Computed values

interstitial O defect in the near-interface region of a SiO2/4H-SiC(1-100) stack, on the a-SiO2 side, 0.1 Å from interface 2, bonds to Si: 3 at charge +2, 2 at charge -2 by r2SCAN meta-GGA (remark: one site in one model; its rebonding leaves an atom further out short of a bond; its depth differs with its charge; the same calculation in HSE06 missed its lab check) → effective Hubbard correlation energy U of the defect at charge -1 -0.32 eV
O vacancy near the o-HfO2(100)/a-SiO2 interface, at a depth of 4.5 Å inside the orthorhombic HfO2, measured from interface 1, with 3 Hf nearest neighbours by TASK (remark: one site in one model; a nearby site is lower; a lower state of another sort isn't counted; the same calculation in HSE06 missed its lab check) → effective Hubbard correlation energy U of the defect at charge +1 0.62 eV
interface-adjacent As vacancy in the Al2O3/In0.5Ga0.5As(001) heterostructure with a cation-terminated In0.5Ga0.5As surface, 2.0 Å deep in In0.5Ga0.5As, measured from interface 1 (upper cation-terminated (001) face of In0.5Ga0.5As against Al2O3), 2 Ga + 2 In neighbours by TASK (remark: one site in one model; includes a wider rearrangement of the stack; the same calculation in HSE06 missed its lab check) → effective Hubbard correlation energy U of the defect at charge +2 -1.15 eV, effective Hubbard correlation energy U of the defect at charge +1 1.85 eV, effective Hubbard correlation energy U of the defect at charge 0 -0.01 eV, effective Hubbard correlation energy U of the defect at charge -1 1.46 eV
an O vacancy near the interface of amorphous Al2O3 on SnO(001), 3.8 Å into the amorphous Al2O3 from interface 2, at a site bonded to 3 Al by r²SCAN+rVV10 (remark: one site in one model; a nearby site is lower; a lower state of another sort isn't counted; not converged with the cell's size; a lower structure may be missing; the same calculation in HSE06 missed its lab check) → effective Hubbard correlation energy U of the defect at charge +1 0.83 eV
interstitial O near the interface of orthorhombic Hf0.5Zr0.5O2(100) on amorphous SiO2, 1.2 Å into the amorphous SiO2 from interface 1, bonded to 1 O + 1 Si at charge +2, bonded to 1 Hf + 1 Si at charge -2 by TASK (remark: one site in one model; includes a wider rearrangement of the stack; the defect moves or rebonds away from this site; its depth differs with its charge; the same calculation in HSE06 missed its lab check) → effective Hubbard correlation energy U of the defect at charge +1 2.37 eV, effective Hubbard correlation energy U of the defect at charge 0 0.23 eV
near-interface N vacancy in Al2SiO5/GaN(0001), GaN side of interface 1, the Ga-face (0001) of GaN facing Al2SiO5, 1.5 Å in, 4 Ga neighbours by TASK (remark: one site in one model; the defect moves or rebonds away from this site; the same calculation in HSE06 missed its lab check) → effective Hubbard correlation energy U of the defect at charge 0 -0.59 eV
a Ga vacancy near the interface of pseudomorphic Al0.5Ga0.5N on GaN(0001), 6.2 Å into the GaN from interface 1, the Ga face, (0001), of GaN against Al0.5Ga0.5N, at a site bonded to 4 N by HSE06 hybrid DFT (remark: one site in one model; a broken-symmetry spin state; this method missed its lab check) → effective Hubbard correlation energy U of the defect at charge 0 0.69 eV
a Si vacancy near the interface of SiO2 on Si0.75Ge0.25(110) strained to Si, 6.5 Å into the Si0.75Ge0.25 from interface 2, at a site bonded to 2 Ge + 2 Si by TASK (remark: one site in one model; a nearby site is lower; a lower state of another sort isn't counted; the defect moves or rebonds away from this site; the same calculation in HSE06 missed its lab check) → effective Hubbard correlation energy U of the defect at charge -2 0.23 eV
near-interface N_O in an a-Al2O3/a-InGaZnO4 stack, layer: amorphous InGaZnO4, distance from interface 2: 1.8 Å, bonded atoms: 2 In + 2 Zn by HISS (remark: one site in one model; the same calculation in HSE06 missed its lab check) → effective Hubbard correlation energy U of the defect at charge 0 0.34 eV
amorphous indium gallium zinc oxide (In:Ga:Zn = 3:1:1 in atomic ratio) with interstitial oxygen, at a site where it rests at charge 0 as a peroxide ion, with O bonded to Zn at 2.00 Å, In at 2.19 Å, In at 2.21 Å, and O bonded to In at 2.33 Å, In at 2.42 Å, Zn at 2.50 Å, In at 2.55 Å by r2SCAN meta-GGA (remark: a learned potential made the glass; not checked against measurements, and a related check on crystals missed; a single hole may be bound too weakly; one site in one model; includes a lasting rearrangement of the glass) → effective U parameter (correlation energy) -0.01 eV
interstitial H near the interface of HfO2/SiO2 on Si(001) (model 2), 0.6 Å into the Si from interface 4, the lower (001) face of Si against SiO2, bonded to 1 O at charge +1, bonded to 1 Hf + 1 Si at charge -1 by r2SCAN meta-GGA (remark: one site in one model; its depth differs with its charge; the same calculation in HSE06 missed its lab check) → effective Hubbard correlation energy U of the defect at charge 0 -1.41 eV
near-interface N vacancy in SiO2/GaN(1-100), GaN side of interface 1, depth 1.7 Å, 4 Ga first neighbours by HISS (remark: one site in one model; the defect moves or rebonds away from this site; includes a wider rearrangement of the stack; its rebonding leaves an atom further out short of a bond; the same calculation in HSE06 missed its lab check) → effective Hubbard correlation energy U of the defect at charge +2 0.09 eV